DFT results

vdW-DF2 run on Ti5Si3 (P63/mcm) finished: electronic DOS in a window of about ±0.4 eV centered on the Fermi energy = 0.737 states/eV per atom
DFT-HSE06 run on HfZrCGe (P-6m2), Nb substituting for Zr, 1 in 8 finished: electronic DOS in a window of about ±0.4 eV centered on the Fermi energy = 0.304 states/eV per atom
OFR2 run on SnGa2Ag9 (P4/mmm, #123) (remark: doubtful) finished: electronic DOS in a window of about ±0.4 eV centered on the Fermi energy = 0.342 states/eV per atom
DFT-r2SCAN run on Y2MgS3 (P-3m1, #164), neutral native Y interstitial, 24 atoms per supercell finished: electronic DOS in a window of about ±0.4 eV centered on the Fermi energy = 0.358 states/eV per atom
r2SCAN+D3(BJ)-ATM run on Ag2V3SbS6 (P-62m, #189), neutral vacant vanadium site, 36 atoms per supercell finished: electronic DOS in a window of about ±0.4 eV centered on the Fermi energy = 0.487 states/eV per atom
optPBE-vdW run on MgZr3C2 (P63/mmc) finished: electronic DOS in a window of about ±0.4 eV centered on the Fermi energy = 0.574 states/eV per atom
DFT-HSE06 run on Sc2SbTe (R-3m), neutral Te-on-Sc antisite, 28-atom cell finished: electronic DOS in a window of about ±0.4 eV centered on the Fermi energy = 0.327 states/eV per atom
DFT-HSE06 run on Ga2Au2Y (Cmme, #67), Si incorporated on the Ga sublattice (4-fold site), 1 out of 12 finished: electronic DOS in a window of about ±0.4 eV centered on the Fermi energy = 0.352 states/eV per atom
r2SCAN+rVV10 run on NiCoCaSi2 (I-4m2, #119), neutral Ni-on-Si antisite defect, 25 atoms per supercell finished: electronic DOS in a window of about ±0.4 eV centered on the Fermi energy = 0.609 states/eV per atom
GFN1-xTB (tight binding) run on Ge3SiC (Cm, #8) finished: electronic DOS in a window of about ±0.4 eV centered on the Fermi energy = 0.061 states/eV per atom
DFT-HSE06 run on AlMoNbTi (P4mm, #99), Hg incorporated on the Al sublattice, 1 out of 8 finished: electronic DOS in a window of about ±0.4 eV centered on the Fermi energy = 0.411 states/eV per atom
DFT-HSE06 run on Mo2Re2S5Te3 (Pm), neutral Te vacancy (site 3 of 3), 48-atom cell finished: electronic DOS in a window of about ±0.4 eV centered on the Fermi energy = 0.230 states/eV per atom
DFT-r2SCAN run on Al8IrTiHf (I4/mmm, #139) finished: electronic DOS in a window of about ±0.4 eV centered on the Fermi energy = 0.389 states/eV per atom, mixing energy relative to Hf2IrAl8 and Ti2IrAl8 in the P4/mmm structure = 4.529 meV atom⁻¹
DFT-HSE06 run on V4CaO10 (Pm, #6), Ti incorporated on the vanadium sublattice (site 2 of 4), 1 out of 8 finished: electronic DOS in a window of about ±0.4 eV centered on the Fermi energy = 0.077 states/eV per atom, spin polarization around the Fermi energy = 1.38 %, M_tot per cell = 0.724 μB, highest spin magnetic moment among all atomic sites = 0.720 μB
DFT-PBEsol run on SnSb3 (Pmm2, #25), neutral vacant Sb site (next to 6 Sb), 32 atoms per supercell (remark: doubtful: it relaxed to a cell whose proportions differ from the given one's by over 8%) finished: electronic DOS in a window of about ±0.4 eV centered on the Fermi energy = 0.507 states/eV per atom
optB88-vdW run on Y4AsTe3 (Cmmm, #65), neutral vacant Te site (site 2 of 2), 32 atoms per supercell finished: electronic DOS in a window of about ±0.4 eV centered on the Fermi energy = 0.518 states/eV per atom
DFT-PBEsol run on Ni6SiSb (P4/mmm, #123), Bi incorporated on the Sb sublattice, 1 out of 4 finished: electronic DOS in a window of about ±0.4 eV centered on the Fermi energy = 0.645 states/eV per atom
HSEsol run on VNb7 (I4/mmm, #139), neutral vacant Nb site (next to 12 Nb and 2 V), 32 atoms per supercell finished: electronic DOS in a window of about ±0.4 eV centered on the Fermi energy = 1.147 states/eV per atom
DFT-PBEsol run on Bi2Ti2Sr2OF2 (Fmmm, #69), Sb incorporated on the Bi sublattice, 1 out of 8 (remark: doubtful: it relaxed to a cell whose proportions differ from the given one's by over 8%) finished: electronic DOS in a window of about ±0.4 eV centered on the Fermi energy = 0.341 states/eV per atom
optB88-vdW run on BiGaSr (Pnma, #62), neutral vacant Bi site, 24 atoms per supercell finished: electronic DOS in a window of about ±0.4 eV centered on the Fermi energy = 0.290 states/eV per atom
GFN1-xTB (tight binding) run on Mo2TiWSe8 (Pmm2, #25) (remark: doubtful: it relaxed to a cell whose proportions differ from the given one's by over 8%) finished: electronic DOS in a window of about ±0.4 eV centered on the Fermi energy = 0.479 states/eV per atom
DFT-HSE06 run on Cu4Mn3Ge2 (P-62m, #189), As incorporated on the Ge sublattice, 1 out of 6 finished: electronic DOS in a window of about ±0.4 eV centered on the Fermi energy = 0.219 states/eV per atom, spin polarization around the Fermi energy = -1.92 %, highest spin magnetic moment among all atomic sites = 3.946 μB
optPBE-vdW run on MnNi7 (Fm-3m), Ti substituting for Mn, 1 in 4 finished: electronic DOS in a window of about ±0.4 eV centered on the Fermi energy = 1.267 states/eV per atom, spin polarization around the Fermi energy = -39.23 %, highest spin magnetic moment among all atomic sites = 3.262 μB
DFT (LDA) run on Pt3CaB (Pm, #6) finished: electronic DOS in a window of about ±0.4 eV centered on the Fermi energy = 0.344 states/eV per atom
MS2 run on CaScCu2Ge2 (P-3m1), Ga substituting for Ge, 25% Ga finished: electronic DOS in a window of about ±0.4 eV centered on the Fermi energy = 0.370 states/eV per atom
DFT-PBEsol run on Ti10NiSnSb4 (C2), neutral Ni-on-Ti antisite (15-fold site), 32-atom cell finished: electronic DOS in a window of about ±0.4 eV centered on the Fermi energy = 1.022 states/eV per atom
DFT-PBEsol run on Al4Ag2MoNb (Pmm2, #25), neutral Mo-on-Al antisite defect (site 4 of 4), 32 atoms per supercell finished: electronic DOS in a window of about ±0.4 eV centered on the Fermi energy = 0.620 states/eV per atom
DFT-r2SCAN run on CuPd2Ta (P4/mmm, #123) finished: electronic DOS in a window of about ±0.4 eV centered on the Fermi energy = 0.583 states/eV per atom
DFT-HSE06 run on Hf4Co7Ge6 (Im-3m), Cd substituting for Ge, 8.33% Cd finished: electronic DOS in a window of about ±0.4 eV centered on the Fermi energy = 0.110 states/eV per atom
DFT-r2SCAN run on Al6Ga12O2N13As3 (Cm, #8), closely spaced dopants finished: electronic DOS in a window of about ±0.4 eV centered on the Fermi energy = 0.076 states/eV per atom
HSE12s run on TaRuRh2 (P4/mmm), neutral Ru-on-Ta antisite, 32-atom cell finished: electronic DOS in a window of about ±0.4 eV centered on the Fermi energy = 0.470 states/eV per atom
DFT-PBEsol run on 9R-barium ruthenate (R-3m, #166), Sr incorporated on the Ba sublattice (site 2 of 2), 1 out of 6 finished: electronic DOS in a window of about ±0.4 eV centered on the Fermi energy = 0.586 states/eV per atom